Relaxed structures from a DFT study of interstitial H in amorphous Ga-Sn oxide (Ga:Sn = 1:1)

They can include metastable forms and reference structures, such as a clean host or a free molecule. Learned potentials proposed many of the starting structures, and made any amorphous part.

A periodic cell (Ga28HO98Sn28, charge -1), relaxed in r2SCAN:
155
Lattice="12.3855 0 0 0 12.3855 0 0 0 12.3855" pbc="T T T"
O 6.629 3.711 0.11
O 9.156 8.932 0.133
O 9.802 11.965 0.13
O 1.242 1.886 0.287
O 8.748 2.08 0.292
O 12.02 4.277 0.364
Sn 12.181 0.45 0.537
O 5.995 1.344 0.525
O 3.775 3.464 0.548
O 11.249 6.718 0.508
O 6.931 11.155 0.534
O 7.594 6.546 0.714
Ga 8.707 10.653 0.818
O 1.459 11.344 0.893
Sn 10.451 3.111 0.95
Ga 5.181 12.171 1.114
Ga 0.417 5.75 1.222
O 2.984 9.011 1.215
Ga 4.126 7.633 1.381
Ga 10.195 7.933 1.473
Sn 7.315 2.412 1.663
O 3.716 0.824 1.841
Sn 2.446 2.43 1.819
O 3.571 5.922 1.767
O 11.644 11.583 2.038
O 11.153 1.633 2.116
O 1.41 4.193 2.114
O 11.803 8.762 2.127
Ga 0.52 10.231 2.095
Ga 7.215 7.23 2.342
O 9.117 3.798 2.36
O 5.605 8.164 2.47
O 4.731 11.03 2.498
O 8.624 8.384 2.612
O 9.121 10.858 2.598
O 0.865 6.535 2.837
O 8.369 1.185 2.969
O 1.552 0.96 3.076
O 10.471 6.601 3.072
Sn 10.16 0.114 3.171
O 6.338 2.798 3.346
O 3.418 3.447 3.345
Sn 2.48 5.372 3.388
Sn 3.12 11.961 3.443
O 1.724 10.29 3.507
Ga 5.346 9.662 3.557
O 7.569 6.056 3.715
Ga 11.931 7.608 3.651
Sn 9.4 5.104 3.852
O 3.326 7.155 4.203
Sn 8.808 9.559 4.241
O 10.796 9.193 4.498
O 6.845 10.2 4.466
O 4.484 0.615 4.587
Ga 0.714 0.847 4.711
Sn 4.661 2.751 4.674
Sn 7.75 2.126 4.768
O 4.034 9.996 4.794
O 11.522 12.245 4.764
Sn 2.387 8.929 4.976
O 9.085 11.5 5.019
O 10.815 4.648 5.129
O 5.108 4.801 5.147
O 0.576 7.96 5.142
O 9.769 1.749 5.234
O 8.125 4.112 5.187
O 0.479 2.544 5.309
Ga 6.807 5.518 5.367
O 2.079 12.183 5.407
O 2.354 5.036 5.48
O 8.521 8.208 5.72
Sn 7.076 11.935 5.708
O 5.868 7.212 5.859
O 3.2 2.321 6.024
O 6.11 2.398 5.982
Sn 4.006 6.299 5.996
Sn 11.063 3.005 6.225
Sn 11.711 9.618 6.164
Ga 10.188 0.105 6.277
Ga 1.755 3.495 6.42
Sn 3.615 0.365 6.579
O 1.25 9.862 6.573
O 2.878 7.808 6.708
O 5.502 12.161 6.981
Sn 7.159 8.187 7.149
O 10.398 10.783 7.149
H 6.183 2.749 7.237
O 11.419 1.162 7.306
O 7.4 5.766 7.343
O 7.243 10.344 7.287
O 8.456 0.327 7.433
O 0.057 3.861 7.378
Ga 1.159 7.733 7.438
O 11.654 8.106 7.466
O 9.434 3.182 7.644
O 3.524 10.776 7.563
O 4.458 5.591 7.932
Ga 8.921 4.902 8.009
Ga 5.35 10.554 8.007
O 2.637 3.567 8.136
O 6.523 2.945 8.246
O 10.414 5.909 8.166
O 1.271 6.047 8.232
Ga 8.169 1.936 8.318
O 5.506 8.676 8.402
O 3.138 0.833 8.503
Ga 2.013 10.457 8.508
Ga 12.087 5.121 8.643
O 8.615 8.584 8.58
Sn 9.003 10.735 8.655
O 0.298 11.167 8.706
Ga 2.808 5.173 8.904
Sn 6.07 4.878 8.975
O 1.47 8.726 8.984
Sn 10.446 7.779 9.081
Sn 11.999 0.597 9.19
O 10.112 0.038 9.465
Ga 2.673 2.387 9.555
O 8.004 4.565 9.631
O 5.465 11.396 9.653
O 0.835 2 9.795
O 10.555 9.662 9.809
O 6.499 6.633 9.992
O 3.197 6.474 10.123
Ga 3.924 12.322 10.07
O 8.219 1.782 10.171
O 11.647 4.362 10.231
O 12.019 6.958 10.162
Sn 4.907 7.81 10.278
O 2.451 11.247 10.264
Ga 12.151 10.334 10.407
O 8.043 11.241 10.356
O 4.901 4.216 10.504
O 9.454 6.83 10.596
O 3.982 1.652 10.744
O 2.153 4.037 10.715
Sn 1.511 7.648 10.701
O 3.332 8.846 10.826
Ga 9.148 0.346 11.033
O 12.203 12.023 11.086
O 6.393 8.94 11.19
Ga 6.362 10.81 11.186
Ga 0.395 3.159 11.304
Sn 8.168 3.482 11.262
Ga 10.887 5.707 11.376
Sn 7.868 7.596 11.493
O 0.777 9.318 11.567
O 11.212 1.972 11.767
Ga 5.058 2.708 11.847
Sn 3.418 5.237 12.042
O 4.469 11.368 11.976
O 9.575 4.53 12.079
O 4.724 6.845 12.143
Sn 2.693 10.299 12.093
O 1.644 6.326 12.248

A periodic cell (Ga28HO98Sn28, charge -1), relaxed in HSE06:
155
Lattice="12.3855 0 0 0 12.3855 0 0 0 12.3855" pbc="T T T"
O 6.639 3.686 0.102
O 9.751 11.965 0.121
O 9.14 8.924 0.153
O 1.262 1.895 0.293
O 8.755 2.1 0.311
O 12.026 4.271 0.385
Sn 12.215 0.47 0.527
O 5.99 1.343 0.545
O 3.778 3.478 0.539
O 11.243 6.712 0.524
O 6.917 11.141 0.516
O 7.567 6.562 0.733
Ga 8.688 10.649 0.824
Sn 10.458 3.116 0.948
O 1.466 11.334 0.874
Ga 5.167 12.168 1.108
Ga 0.425 5.745 1.217
O 3.008 9.012 1.194
Ga 4.138 7.631 1.377
Ga 10.197 7.938 1.487
Sn 7.319 2.402 1.665
O 3.701 0.822 1.832
Sn 2.465 2.441 1.821
O 3.561 5.931 1.761
O 11.649 11.594 1.995
O 11.159 1.634 2.097
O 1.436 4.189 2.117
O 11.807 8.772 2.134
Ga 0.525 10.245 2.091
O 9.144 3.819 2.351
Ga 7.222 7.241 2.371
O 5.606 8.169 2.481
O 4.719 11.048 2.513
O 8.626 8.401 2.626
O 9.127 10.873 2.598
O 0.861 6.511 2.837
O 8.405 1.209 2.974
Sn 10.171 0.124 3.125
O 1.562 0.979 3.076
O 10.461 6.609 3.088
O 6.345 2.77 3.341
O 3.441 3.451 3.344
Sn 2.49 5.371 3.384
Sn 3.11 11.98 3.438
O 1.74 10.302 3.497
Ga 11.936 7.599 3.636
Ga 5.34 9.675 3.559
O 7.586 6.068 3.74
Sn 9.401 5.096 3.853
O 3.317 7.14 4.212
Sn 8.807 9.58 4.246
O 10.786 9.201 4.51
O 6.843 10.226 4.452
O 4.456 0.628 4.583
Ga 0.708 0.864 4.698
Sn 4.663 2.752 4.684
O 11.494 12.302 4.714
Sn 7.742 2.113 4.771
O 4.028 9.96 4.799
Sn 2.378 8.923 4.976
O 9.078 11.491 5.032
O 10.79 4.637 5.141
O 5.111 4.804 5.147
O 0.571 7.971 5.117
O 8.117 4.097 5.16
O 9.739 1.766 5.29
O 0.468 2.545 5.328
Ga 6.812 5.504 5.382
O 2.069 12.198 5.401
O 2.364 5.025 5.469
O 8.491 8.235 5.709
Sn 7.083 11.939 5.706
O 5.87 7.194 5.894
O 3.203 2.324 6.03
O 6.108 2.408 5.978
Sn 4.008 6.29 5.993
Sn 11.052 3.004 6.236
Sn 11.703 9.573 6.171
Ga 10.19 0.106 6.26
Ga 1.752 3.497 6.417
Sn 3.605 0.367 6.57
O 1.232 9.844 6.567
O 2.864 7.786 6.692
O 5.483 12.136 6.945
Sn 7.151 8.213 7.142
O 10.421 10.78 7.137
O 11.42 1.154 7.31
H 6.2 2.754 7.255
O 7.239 10.35 7.284
O 0.043 3.872 7.371
O 7.396 5.731 7.354
O 8.462 0.313 7.45
Ga 1.17 7.726 7.457
O 11.662 8.08 7.474
O 3.51 10.784 7.565
O 9.445 3.186 7.673
O 4.452 5.569 7.929
Ga 8.915 4.897 8.039
Ga 5.337 10.559 8.001
O 2.609 3.564 8.14
O 6.544 2.944 8.245
O 10.403 5.908 8.203
Ga 8.186 1.928 8.324
O 1.265 6.047 8.259
O 5.514 8.683 8.404
O 3.149 0.835 8.496
O 8.637 8.592 8.538
Ga 2.015 10.455 8.521
Ga 12.081 5.119 8.644
Sn 9.009 10.733 8.621
O 0.31 11.17 8.727
Ga 2.809 5.163 8.913
Sn 6.069 4.877 8.975
O 1.485 8.723 8.986
Sn 10.443 7.782 9.09
Sn 11.999 0.59 9.185
O 10.123 0.018 9.456
Ga 2.666 2.381 9.551
O 5.457 11.393 9.649
O 7.987 4.554 9.652
O 0.828 1.987 9.802
O 10.559 9.662 9.792
O 6.488 6.629 9.992
O 3.197 6.476 10.121
Ga 3.925 12.327 10.066
O 8.242 1.778 10.178
O 12.01 6.989 10.181
O 11.678 4.391 10.251
Sn 4.907 7.802 10.278
O 2.462 11.243 10.267
O 8.036 11.223 10.311
Ga 12.144 10.338 10.415
O 4.907 4.218 10.498
O 9.44 6.854 10.607
O 3.989 1.655 10.734
O 2.164 4.034 10.715
Sn 1.515 7.648 10.697
O 3.339 8.839 10.818
Ga 9.135 0.302 11.001
O 12.181 12.026 11.092
O 6.399 8.927 11.179
Ga 6.363 10.796 11.17
Ga 0.399 3.166 11.31
Sn 8.179 3.469 11.27
Ga 10.885 5.726 11.38
Sn 7.859 7.591 11.517
O 0.792 9.319 11.55
O 11.236 1.981 11.782
Ga 5.057 2.711 11.847
Sn 3.415 5.24 12.036
O 4.464 11.363 11.973
O 9.59 4.519 12.058
O 4.713 6.837 12.137
Sn 2.7 10.292 12.083
O 1.645 6.323 12.234
